Computed values

Task: estimate the RPA@PBEsol result for PdZn2 [P-3m1] (remark: doubtful: it includes the strain energy of another functional's geometry).
Answer: formation energy -0.29 eV per atom

Task: estimate the PET-OMat-S (machine-learned potential) result for NbW [Cmme].
Answer: formation energy -0.03 eV per atom

Q: What does r²SCAN+SOC give for rhombohedral Sr₄Ga₂Al [R-3m]?
A: The formation energy is -0.25 eV per atom.

Task: estimate the HSE06 result for tetragonal MoTa₂NbC₄ [P4/mmm] (remark: doubtful: it includes the strain energy of another functional's geometry).
Answer: formation energy -0.49 eV per atom

Q: What does AM05 give for trigonal HfW₂C₃ [P-3m1]?
A: The formation energy is -0.24 eV per atom.

Q: What does LAK give for tetragonal AgHg₂TlTe₄ [I-42m] (remark: doubtful: it includes the strain energy of another functional's geometry)?
A: The formation energy is -0.08 eV per atom.

Q: What does r²SCAN+D3(BJ) give for monoclinic Mo₂ReSSe₅ [Cm]?
A: The formation energy is -0.60 eV per atom.

Task: estimate the PBEsol result for trigonal CsInRuH₆ [P312].
Answer: formation energy -0.18 eV per atom

Q: What does optB88-vdW give for monoclinic BaSrSc₂Se₆ [Cm]?
A: The formation energy is -1.70 eV per atom.

Q: What does PBEsol give for W2TaSi2C5 [P3m1]?
A: The formation energy is 0.26 eV per atom.

Task: estimate the PBEsol result for Ag5Cu [Pmmm].
Answer: formation energy 0.05 eV per atom

Task: estimate the TM result for rhombohedral In₂Ga₅P₇ [R3m] (remark: doubtful: it includes the strain energy of another functional's geometry).
Answer: formation energy -0.28 eV per atom

Q: What does PBEsol give for monoclinic CaMg₃PAsI₂ [Pm]?
A: The formation energy is -1.01 eV per atom.

Q: What does PBEsol+D3(BJ)+SOC give for Cs2Li4AsSb [Pmm2]?
A: The formation energy is -0.61 eV per atom.

Q: What does PET-OMAD-S (machine-learned potential) give for trigonal Al₃P₂As [P3m1]?
A: The formation energy is -0.52 eV per atom.

Task: estimate the vdW-DF2 result for hexagonal ZrPdP [P-62m].
Answer: formation energy -0.83 eV per atom

Task: estimate the LDA+SOC result for tetragonal BaCuAlSi₂ [I-4m2] (remark: doubtful: it includes the strain energy of another functional's geometry).
Answer: formation energy -0.35 eV per atom

Q: What does optB88-vdW give for trigonal ZrV₅O₃ [P31m] (remark: doubtful: it includes the strain energy of another functional's geometry)?
A: The formation energy is -1.39 eV per atom.

Q: What does PBEsol give for tetragonal RePt₈ [I4/mmm]?
A: The formation energy is -0.06 eV per atom.

Q: What does PBEsol give for tetragonal FrRbK₂OBr₂ [I4mm]?
A: The formation energy is -1.53 eV per atom.

Q: What does HSE06 give for cubic CrCu₃Te₄ [P-43m]?
A: The formation energy is -0.15 eV per atom.

Task: estimate the PBEsol result for monoclinic scandium(III) telluride [P2₁/m].
Answer: formation energy -1.22 eV per atom

Q: What does vdW-DF-C09 give for SrTi2Pt2 [I4/mmm] (remark: doubtful: it includes the strain energy of another functional's geometry)?
A: The formation energy is -0.77 eV per atom.

Q: What does HSE06 give for tetragonal Nb₅VAl₂ [I4/mmm]?
A: The formation energy is -0.20 eV per atom.